Computed values

Calculations on the reaction Ga-O + H2O → Ga-OH + H-O of one molecule with one Ga-O bond in amorphous Ga2O3 (at one 1.84 Å bond picked as typical, with the attacked Ga bonded to 5 O, and the leaving O to 3 Ga at angles of 99° and 129° to the bond, in the product) with r2SCAN+rVV10 (remark: a learned potential made the glass; other bonds change too; the attacked bond doesn't fully break) yield a leaving-group distance d(Ga–O_lg) at the attacked Ga of 2.02 Å, a distance from the molecule-derived O to the attacked Ga site of 1.93 Å, a distance of the transferred hydrogen atom from the molecule's oxygen atom of 3.19 Å and a distance of the transferred hydrogen atom from the leaving oxygen atom of 0.98 Å.